Computed values

[r2SCAN] AgZnAsS3 [Cc]: elastic constant C11 = 95.3 GPa, elastic constant C12 = 36.3 GPa, elastic constant C13 = 26.6 GPa, elastic constant C22 = 92.8 GPa, elastic constant C23 = 28.7 GPa, elastic constant C33 = 67.5 GPa
[r2SCAN] BaInGe [P3m1]: elastic constant C11 = 90.7 GPa, elastic constant C12 = 20.6 GPa, elastic constant C13 = 21.1 GPa, elastic constant C33 = 58.0 GPa, elastic constant C44 = 30.5 GPa, elastic constant C14 = -9.8 GPa
[r2SCAN+rVV10] Sm₃Au₃Sb₄ [I-43d, cubic]: elastic constant C11 = 147 GPa, elastic constant C12 = 60.5 GPa, elastic constant C44 = 48.1 GPa
[r2SCAN] Y2MgAg5 [I4/mmm]: elastic constant C11 = 133 GPa, elastic constant C12 = 25.2 GPa, elastic constant C13 = 64.0 GPa, elastic constant C33 = 115 GPa, elastic constant C44 = 30.3 GPa, elastic constant C66 = 10.2 GPa